formula	system	functional	remark	mean bond length in cation plane 1 from the higher-E_vac surface [Å]	mean bond length in cation plane 2 from the higher-E_vac surface [Å]	mean bond length in cation plane 3 from the higher-E_vac surface [Å]	mean bond length in cation plane 4 from the higher-E_vac surface [Å]	mean bond length in cation plane 5 from the higher-E_vac surface [Å]	mean bond length in cation plane 6 from the higher-E_vac surface [Å]
freestanding (010)-oriented monoclinic Hf₀.₅Zr₀.₅O₂ (P21/c) thin film with a thickness of 6 cation layers	alternating Hf/Zr layers, coverage of 2 NH₃ per 27 Å² surface cell on each side	r2SCAN+rVV10	not checked against measurements; sensitive to the arrangement of H	2.148	2.135	2.136	2.135	2.136	2.148